DFT results

substrate-free ZrO₂ film 5 cation layers thick, cut parallel to the (101) plane of the tetragonal P42/nmc crystal, indices based on a 3.6 × 3.6 × 5.2 Å unit cell, F substituted for 4 O per 45 Å² on each face, 2 F per O removed
functional: one-shot HSE06 on r2SCAN+rVV10 orbitals and geometries
remark: not checked against measurements; it may have no barrier to the lower form; only metastable
E_rel w.r.t. bulk monoclinic P21/c, HF(g) and H₂O(g) at 0 K: -146.4 meV per cation
ionisation energy minus that of the adsorbate-free film (taken from the bulk valence band edge, mean of both sides): 0.76 eV